HfZrTi2O8 [Pmm2, No. 25], In_{Ti} defect (site 1 of 2), 1-in-4 replacement by DFT-HSE06 → calculated widest gap near the Fermi level 1.666 eV, calculated gap between filled and empty levels 0.858 eV, net spin moment of the cell 1 μB, largest spin moment on one atom 0.765 μB